monoclinic Ba$_6$BiSb$_2$P (space group P2$_1$/c, monoclinic) by r2SCAN with spin–orbit coupling → valence spin splitting 0.00 meV, valence spin splitting coefficient α 0.00 eV Å, conduction spin splitting 0.00 meV, conduction spin splitting coefficient α 0.00 eV Å
trigonal BaAs$_2$O$_6$ (space group P-31m, trigonal) by r2SCAN with spin–orbit coupling → valence spin splitting 0.00 meV, valence spin splitting coefficient α 0.00 eV Å, conduction spin splitting 0.00 meV, conduction spin splitting coefficient α 0.00 eV Å
rhombohedral ordered ZnTe$_{0.5}$Se$_{0.5}$ (space group R3m, rhombohedral) by r2SCAN with spin–orbit coupling → valence spin splitting 0.00 meV, conduction spin splitting 0.00 meV, conduction spin splitting coefficient α 0.18 eV Å
trigonal Cs$_3$LiMg$_2$Br$_8$ (space group P-3m1, trigonal) by r2SCAN with spin–orbit coupling → valence spin splitting 0.00 meV, valence spin splitting coefficient α 0.00 eV Å, conduction spin splitting 0.00 meV, conduction spin splitting coefficient α 0.00 eV Å
triclinic AuPaBr$_6$ (space group P-1, triclinic) by r2SCAN with spin–orbit coupling → valence spin splitting 0.00 meV, valence spin splitting coefficient α 0.00 eV Å, conduction spin splitting 0.00 meV, conduction spin splitting coefficient α 0.00 eV Å
rhombohedral Sr$_2$PAt (space group R-3m, rhombohedral) by r2SCAN with spin–orbit coupling → valence spin splitting 0.00 meV, valence spin splitting coefficient α 0.00 eV Å, conduction spin splitting 0.00 meV, conduction spin splitting coefficient α 0.00 eV Å
trigonal Ba$_2$H$_2$Se (space group P-3m1, trigonal) by r2SCAN with spin–orbit coupling → valence spin splitting 0.00 meV, valence spin splitting coefficient α 0.00 eV Å, conduction spin splitting 0.00 meV, conduction spin splitting coefficient α 0.00 eV Å
trigonal cadmium chloride (CdCl$_2$) (space group P-3m1, trigonal) by r2SCAN with spin–orbit coupling → valence spin splitting 0.00 meV, valence spin splitting coefficient α 0.00 eV Å, conduction spin splitting 0.00 meV, conduction spin splitting coefficient α 0.00 eV Å
trigonal scandium tellurate (Sc$_2$TeO$_6$) (space group P321, trigonal) by r2SCAN with spin–orbit coupling → valence spin splitting 0.00 meV, conduction spin splitting 0.00 meV
ZrF4 (space group P21/c) by r2SCAN with spin–orbit coupling → valence spin splitting 0.00 meV, valence spin splitting coefficient α 0.00 eV Å, conduction spin splitting 0.00 meV, conduction spin splitting coefficient α 0.00 eV Å
tetragonal sodium thioantimonate (space group P-42$_1$c, tetragonal) by r2SCAN with spin–orbit coupling → valence spin splitting 0.00 meV, conduction spin splitting 0.00 meV
cubic NaSr$_2$TcH$_6$ (space group Fm-3m, cubic) by r2SCAN with spin–orbit coupling → valence spin splitting 0.00 meV, valence spin splitting coefficient α 0.00 eV Å, conduction spin splitting 0.00 meV, conduction spin splitting coefficient α 0.00 eV Å
monoclinic K$_3$Al$_2$As$_3$ (space group P2$_1$/m, monoclinic) by r2SCAN with spin–orbit coupling → valence spin splitting 0.00 meV, valence spin splitting coefficient α 0.00 eV Å, conduction spin splitting 0.00 meV, conduction spin splitting coefficient α 0.00 eV Å
orthorhombic TiPN$_3$ (space group Amm2, orthorhombic) by r2SCAN with spin–orbit coupling → valence spin splitting 0.00 meV, conduction spin splitting 0.00 meV
triclinic Ag$_7$NbS$_6$ (space group P1, triclinic) by r2SCAN with spin–orbit coupling → valence spin splitting 54 meV, conduction spin splitting 0.00 meV
Na4TiS4 (space group P-421c) by r2SCAN with spin–orbit coupling → valence spin splitting 18 meV, conduction spin splitting 0.00 meV